Computed values

Crystal & Symmetry & Case & Theory & Remark & Result & expt. \\
\hline
SiC6As2H18Cl4 & P2_1/c & - & r2SCAN+rVV10 & - & calculated VBM–CBM gap 4.4 eV & - \\
CdSr3O & P4/mmm & - & r²SCAN & - & density 4.58 g/cm³; formation energy ΔE_cp relative to the most competing phases 36 meV atom⁻¹; energy of cohesion 3.16 eV per atom; total DOS at the Fermi energy 0.64 per eV per atom & - \\
ScO2 & C2/m & - & r²SCAN & - & cell volume per atom 11 Å3/atom & - \\
Ta2MgN3 & P6_3/mcm & - & r²SCAN & - & cell volume per atom 10 Å3/atom & - \\
ReSbO6 & P4/mmm & - & r²SCAN & - & calculated VBM–CBM gap 1.8 eV & - \\
chalcopyrite GaAgSe2 & - & - & r2SCAN+rVV10 & - & calculated smallest direct band-gap energy E_g,dir 0.85 eV & band gap 1.83 eV \\
TiNi2O4 & Fd-3m & - & r²SCAN & the magnetic order is undecided & magnetic moment per atom 0.6 μ_B/atom & - \\
C6H12O & Pc & substitutional boron on the carbon site (BC) & r2SCAN+rVV10, against HSE06's band edges & - & depth of the deepest CTL from the closest band edge 3.52 eV; donor ionization energy ΔE_D from the conduction band edge 3.63 eV; acceptor level position above E_v 3.52 eV; classical energy barrier to non-radiative capture at the defect 0.90 eV; peak position of the acceptor luminescence band 2.32 eV & - \\
Al3Th2Si4 & Cmce & (111) slab & r²SCAN & - & γ_surf 1.1 J m⁻² & - \\
InCd2CuS4 & I-4 & - & HSE06 & - & calculated VBM–CBM gap 1.5 eV & - \\
Zr18H & R-3m & - & r²SCAN & - & magnetic moment per atom 0.0 μ_B/atom & - \\
ordered In0.25Ga0.75Sb & P-43m & - & HSE06 & - & calculated VBM–CBM gap 0.5 eV & In0.25Ga0.75Sb (alloy, F-43m): band gap 0.5 eV (polycrystal, 300 K, electrical and optical) \\
GdTeI & Pmmn & - & r2SCAN+rVV10 & - & density 5.86 g/cm³; formation energy ΔE_cp relative to the most competing phases 6 meV atom⁻¹; energy of cohesion 4.37 eV per atom & - \\
AlGa2AsTe3 & Cm & - & HSE06 & - & calculated smallest direct band-gap energy E_g,dir 0.83 eV & - \\
AlB2-type ScB2 & - & - & r²SCAN & - & density 3.67 g/cm³; formation energy ΔE_cp relative to the most competing phases -465 meV atom⁻¹; energy of cohesion 6.36 eV per atom; total DOS at the Fermi energy 0.28 per eV per atom & density 3.67 g/cm³ (AlB2 type, 298 K) \\
SrNa2I4 & Cmmm & - & HSE06 & - & calculated smallest direct band-gap energy E_g,dir 4.73 eV; bandgap calculated with spin–orbit coupling (SOC) 4.39 eV & - \\
PmHO & R-3m & - & vdW-DF3-opt2 & 4f moments left out & magnetic moment per atom 0.0 μ_B/atom & - \\
Sr2GaN & Cmcm & - & HSE06 & - & density 4.33 g/cm³; formation energy ΔE_cp relative to the most competing phases 143 meV atom⁻¹ & - \\
IrGd & Cmcm & - & r²SCAN & the magnetic order is undecided & maximum local magnetic moment 7.06 μB; magnetization 0.00 T; unsigned degree of spin polarisation at E_F 0.00 %; magnetic energy difference ΔE = E_other − E_FM (lowest-energy other order) -3 meV per magnetic atom & - \\
Ga3Cu2Ca & P6/mmm & - & r²SCAN & - & magnetic moment per atom 0.0 μ_B/atom & - \\
CuHfGe2 & P4/nmm & (113) slab & r²SCAN & - & work function 4.2 eV & - \\
Ta3MnPt12 & Im-3m & - & r²SCAN & - & bulk modulus B 265 GPa & - \\
Rb3Ge4 & P-4 & - & r²SCAN & - & heat of formation -0.1 eV per atom & - \\
Pt3Ir3Zr10 & P-62m & - & r²SCAN & - & particle elongation (Gibbs–Wulff construction) 1; flatness of the Wulff construction 1.19; Wulff area fraction of the main facet family 24 %; weighted surface energy of the Wulff shape 1.827 J m⁻²; formation energy at a particle size of 5 nm -0.583 eV per atom; ECS sphericity 0.97 & - \\
CsSbF6 & R-3 & - & r²SCAN & - & bulk modulus B 15 GPa & - \\
VTiCu6Se8 & F-43m & (100) slab & r²SCAN & on (100), O next to Cu, H to Se & dissociation barrier of adsorbed H2O (r2SCAN) 1.84 eV; r²SCAN barrier height E_b for dissociative chemisorption of gaseous H2O 0.90 eV; r2SCAN energy of H2O fragments coadsorbed on neighboring sites 0.87 eV; TS energy for H2O bond scission calculated with the r2SCAN meta-GGA 0.896 eV & - \\
Al2Pt2Y & I4/mmm & - & r²SCAN & - & cell volume per atom 18 Å3/atom & - \\
TiAs4O12 & Pbcn & - & HSE06 & - & calculated smallest direct band-gap energy E_g,dir 4.52 eV & - \\
CuBSeS & Cc & - & the study of doping limits (r2SCAN, against HSE06's band edges) & - & n-type dopability limit below the conduction-band minimum (CBM) 1.71 eV; Fermi-level limit for hole doping, measured upward from the top of the valence band -0.88 eV & - \\
Li6Pt2Sn & R-3m & - & r²SCAN & - & cell volume per atom 15 Å3/atom & - \\
NaAu2Zn3 & P6/mmm & - & r²SCAN & - & shear modulus μ 25 GPa; Young's modulus E 68 GPa & - \\
SnHgS3 & C222_1 & - & r²SCAN & - & magnetic moment per atom 0.0 μ_B/atom & - \\